Task: estimate the PBE result for fluorite-type Al2Cu.
Answer: mean density of states in a window of roughly ±0.2 eV centred on E_F 0.286 states/eV per atom and average v_F 11.45 10⁵ m/s

Task: estimate the LDA result for face-centered cubic Pm.
Answer: mean density of states in a window of roughly ±0.2 eV centred on E_F 1.392 states/eV per atom, average v_F 4.589 10⁵ m/s, G_VRH 19.62 GPa, Hill Young's modulus E_H 50.65 GPa, elastic stiffness constant C11 56.41 GPa and elastic stiffness constant C12 32.28 GPa

Task: estimate the GFN1-xTB (tight binding) result for B3AlN2As2 (P3m1).
Answer: mean density of states in a window of roughly ±0.2 eV centred on E_F 0.052 states/eV per atom

Task: estimate the LDA result for VTiO3 (Pm-3m) (at 4 GPa).
Answer: mean density of states in a window of roughly ±0.2 eV centred on E_F 0.770 states/eV per atom, spin polarization near the Fermi level 97.88 % and maximum local spin moment 3.075 μB

Q: What does PBEsol give for tetragonal Nb4N3 (ε_biax = -2.4% in the (001) plane)?
A: The mean density of states in a window of roughly ±0.2 eV centred on E_F is 0.371 states/eV per atom.

Task: estimate the rSCAN result for K2CuGaH6 (Fm-3m) (at 3 GPa).
Answer: mean density of states in a window of roughly ±0.2 eV centred on E_F 0.099 states/eV per atom

Q: What does PBE give for Cr4MoCAs4 (P3m1) (on the lattice of W4MoCAs4)?
A: The mean density of states in a window of roughly ±0.2 eV centred on E_F is 0.801 states/eV per atom, the spin polarization near the Fermi level is 4.29 % and the maximum local spin moment is 2.923 μB.

Q: What does LDA give for GaAlNAs (P3m1) (-1.6% biaxial strain in the (0001) plane)?
A: The mean density of states in a window of roughly ±0.2 eV centred on E_F is 0.158 states/eV per atom.